DFT results

| compound | method | remark | result | expt. |
|---|---|---|---|---|
| Ti on GaP(001) | r2SCAN with HSE06 band edges | this method failed a lab check: a barrier's change between two contacts on one III–V crystal; this method failed a lab check: a barrier's change between two nitrides or other such compounds on Si or Ge | electron barrier 1.06 eV; hole barrier 1.18 eV | Ti on GaP: Schottky barrier for electrons 1.12 eV (300 K, n-type, highest reported value), Schottky barrier for holes 1.03 eV ((110) face, laterally homogeneous, image-force corrected, I/V) |
| Cu2HgGeS4(110)/MgO(100) stack | r2SCAN+rVV10 | - | work of separation 0.361 J/m²; shortest distance across 1.96 Å; interface dipole 0.959 eV | - |
| Ag3PO4(100)/BaSnO3(100) stack, coincidence cell 2 | r2SCAN+rVV10 | - | work of separation 1.54 J/m²; shortest distance across 2.11 Å; interface dipole 0.707 eV | - |
| Li(111)/Ni3Si(111) stack | r2SCAN+rVV10 | - | work of separation 2.24 J/m²; shortest distance across 2.39 Å; contact potential -2.27 eV | - |
| P42/mnm MgF2(100) on I4/mmm Sr4P2O(101) | r2SCAN+rVV10 with HSE06 band edges | - | valence offset (film less substrate) -6.49 eV; conduction offset (film less substrate) 1.24 eV | - |
| Fddd TiSi2(001) on Pnma SnSe(100) | r2SCAN+rVV10 | - | shortest distance across 2.58 Å; interface dipole -0.0848 eV | - |
| Ag(100)/PbPo(100) stack | r2SCAN+rVV10 | this method failed a lab check: work of separation | work of separation 1.07 J/m² | - |
| Ag2F(10-10) on a ZnGa2Te4(100) substrate | r2SCAN+rVV10 with HSE06 band edges | this method failed a lab check: a barrier's change between two metals on one substrate | electron barrier 1.29 eV; hole barrier 0.254 eV | - |
| AgCu2PS4(010)/6H SiC(10-10) stack | r2SCAN+rVV10 | - | shortest distance across 1.83 Å; interface dipole 0.204 eV | - |
| Mg(10-11)/MgH2(110) stack | r2SCAN+rVV10 | this method failed a lab check: work of separation | work of separation 0.576 J/m² | - |
| Hf5Si3(10-10)/Ta4AlC3(0001) stack | r2SCAN+rVV10 | - | work of separation 4.37 J/m²; shortest distance across 2.63 Å; contact potential -0.360 eV | - |
| Pnma Sr2Ge(100) on R-3c Al2O3(01-12) | r2SCAN+rVV10 | - | work of separation 0.976 J/m²; shortest distance across 2.36 Å; interface dipole -1.15 eV | - |
| film of Rh(111) on LiGaO2(010) | r2SCAN+rVV10 with HSE06 band edges | - | electron barrier 1.90 eV | - |
| P6/mmm Li3N(10-10) on F-43m ZnS(110) | r2SCAN+rVV10 | - | work of separation 1.03 J/m²; shortest distance across 1.93 Å; interface dipole -1.13 eV | - |
| cubic GeTe(110)/Sc2Te3(001) stack | r2SCAN+rVV10 | - | work of separation 0.836 J/m²; shortest distance across 2.98 Å; interface dipole -0.182 eV | - |
| Fm-3m Al(110) on I41/amd YVO4(100) | r2SCAN+rVV10 | this method failed a lab check: work of separation | work of separation 0.823 J/m² | - |